Within r²SCAN, NaLa2OsO6 (space group P21/c) is found to have a conduction-band density-of-states effective mass of 6.4 m0, a Nc at 300 K of 4.1e+20 cm⁻³, an E(next same-spin CB) − E(lowest CB) of 0.04 eV, an effective hole mass of 4.2 m0, an effective hole mass for density of states calculations of 4.2 m0 and an effective valence band density of states (300 K) of 2.1e+20 cm⁻³.

monoclinic K2SrThTe4 (space group P2/m) was studied in r2SCAN+rVV10, where its conduction-band density-of-states effective mass equals 1.0 m0, its Nc at 300 K equals 2.6e+19 cm⁻³, its energy offset of the second conduction band from the first equals 0.78 eV, its effective hole mass equals 0.77 m0, its effective hole mass for density of states calculations equals 0.97 m0 and its effective valence band density of states (300 K) equals 2.4e+19 cm⁻³.

hexagonal Rb4K2BiAs (space group P-6m2) was studied in r2SCAN+rVV10, where its conduction-band density-of-states effective mass equals 0.13 m0, its Nc at 300 K equals 1.2e+18 cm⁻³, its energy offset of the second conduction band from the first equals 2.17 eV, its effective hole mass equals 3.1 m0, its effective hole mass for density of states calculations equals 7.6 m0 and its effective valence band density of states (300 K) equals 5.3e+20 cm⁻³.

Within r²SCAN, orthorhombic Ba2Co3N2 (space group Cmce) is found to have a conduction-band density-of-states effective mass of 1.5 m0, a Nc at 300 K of 4.7e+19 cm⁻³, an E(next same-spin CB) − E(lowest CB) of 0.05 eV, an effective hole mass of 0.72 m0, an effective hole mass for density of states calculations of 0.93 m0 and an effective valence band density of states (300 K) of 2.3e+19 cm⁻³.

Within r2SCAN+rVV10, rhombohedral Cs2K2HgBi2 (space group R-3m) is found to have a conduction-band density-of-states effective mass of 0.24 m0, a Nc at 300 K of 3e+18 cm⁻³, an energy offset of the second conduction band from the first of 1.16 eV, an effective hole mass of 1.6 m0, an effective hole mass for density of states calculations of 3.5 m0 and an effective valence band density of states (300 K) of 1.7e+20 cm⁻³.

orthorhombic Ag2(NO3)Br (space group Pnma) was studied in r²SCAN, where its conduction-band density-of-states effective mass equals 2.7 m0, its Nc at 300 K equals 1.1e+20 cm⁻³, its energy offset of the second conduction band from the first equals 0.00 eV, its effective hole mass equals 3.0 m0, its effective hole mass for density of states calculations equals 6.1 m0 and its effective valence band density of states (300 K) equals 3.8e+20 cm⁻³.

C8H23Cl2N3V (space group Cc) was studied in r2SCAN+rVV10, where its conduction-band density-of-states effective mass equals 9.1 m0, its Nc at 300 K equals 6.9e+20 cm⁻³, its E(next same-spin CB) − E(lowest CB) equals 0.00 eV, its opposite-spin CB edge relative to the overall CB minimum equals 0.52 eV, its effective hole mass for density of states calculations equals 11 m0 and its effective valence band density of states (300 K) equals 9.8e+20 cm⁻³.

Within r2SCAN+rVV10, orthorhombic Ce2USe5 (space group Pnma) is found to have a conduction-band density-of-states effective mass of 0.72 m0, a Nc at 300 K of 1.5e+19 cm⁻³, an E(next same-spin CB) − E(lowest CB) of 0.05 eV, an opposite-spin CB edge relative to the overall CB minimum of 0.56 eV, an effective hole mass of 4.1 m0 and an effective hole mass for density of states calculations of 2.7 m0.